First-principles data

orthorhombic Sc2MnMgLi2O6 [Fddd]
functional: r2SCAN+U
calculated min. direct gap: 3.19 eV

NpHO [R-3m]
functional: HSE06
calculated min. direct gap: 1.92 eV